wurtzite boron nitride, +2% uniaxial strain along [1-100], other dimensions held by GGA-PBEsol → calculated band gap 5.10 eV; vs measured: unstrained BN (hexagonal, P63/mmc): band gap 5.97 eV (single crystal)
cotunnite-type strontium hydride in Pnma by PBE0@PBE → calculated band gap 4.81 eV
KBiTi2O6 in P4/mmm, on the lattice of KBiZr2O6 by mBJ → calculated band gap 2.35 eV; vs measured: unstrained K0.5Bi0.5TiO3 (alloy, P4mm): optical gap 3.01 eV (ceramic, direct-gap Tauc plot, UV-visible Tauc plot)
Sn₂GeSi₃N₈ in Pm, -2.4% uniaxial strain along [001] by GGA-PBE → calculated band gap 1.62 eV
WSnO₅ in I4mm by HSE06@PBE → calculated band gap 4.03 eV
ordered Sc₀.₅In₀.₅N in I4₁/amd by r²SCAN → calculated band gap 1.98 eV
LaLiO₂ in P4/mmm by HSE06@PBE → calculated band gap 2.56 eV
MnSe (manganese selenide) in P6₃/mmc by r²SCAN (remark: not the ground state) → calculated band gap 0.00 eV; vs measured: MnSe (NaCl type, Fm-3m): band gap 2.5 eV
In₃Ag₂Au in Fmm2 by GGA-PBE → calculated band gap 0.00 eV
Al₃PAs₂ in I4̄m2, +3.6% uniaxial strain along [001] by GGA-PBE → calculated band gap 1.35 eV
MnSi (manganese monosilicide) in P6₃/mmc, started as wurtzite by r²SCAN → calculated band gap 0.00 eV; vs measured: MnSi (P213): band gap 0 eV (a metal, no gap)
ZrTiS2Se2 in P3m1 by HSE (remark: doubtful: the step to a band edge, which was taken from another method's bands, may not hold here) → calculated band gap 0.50 eV
In₃ScBi₂Sb₂Te₁₂, nanosheet, +1.5% biaxial strain in its plane by GGA-PBE → calculated band gap 0.18 eV
ordered Hf₀.₂₅Ti₀.₇₅O₂ in C2/m, +3% biaxial strain in the (100) plane by GFN1-xTB (tight binding) → calculated band gap 1.33 eV
Li₃P (lithium phosphide) in Fm3̄m by r2SCAN0 → calculated band gap 3.19 eV
ordered In₀.₅Ga₀.₅P in P3m1, +3.6% shear strain between [1-100] and [11-20] by GW (G0W0@PBEsol) → calculated band gap 1.22 eV; vs measured: unstrained In0.5Ga0.5P (alloy, F-43m): band gap 1.9 eV (298 K, direct, disordered, lattice-matched to GaAs, spectroscopic ellipsometry)
SnPt in P6₃/mmc, on the lattice of AuSn by GGA-PBE → calculated band gap 0.00 eV; vs measured: unstrained SnPt (B8_1, P63/mmc): band gap 0 eV (a metal, no gap)
ZnLa₂O₄ in Cmce by SCAN → calculated band gap 2.58 eV
CrSbS3, sheet by HSE03 → calculated band gap 0.00 eV
Nb₂LiO₅ in Cmmm, +0.75% uniaxial strain along [010] by GGA-PBEsol → calculated band gap 0.00 eV
NbTaY₂O₈ in Immm, at 5 GPa by HSE06@PBE → calculated band gap 4.39 eV
SnS2, sheet by GGA-PBEsol → calculated band gap 1.50 eV
MoNbTe₄ in Pmma, at 2 GPa by rVV10 → calculated band gap 0.00 eV
Li₆SbBi in R3̄m by HSE06@PBE → calculated band gap 0.98 eV